## LiBa3Ir2O9 [P63/mmc], neutral O vacancy, O-rich
r²SCAN results
energy of formation: 2.70 eV

## AlB2-type YB₂ [P6/mmm]
r²SCAN+rVV10 results
shear modulus G: 160 GPa
Young's modulus: 365 GPa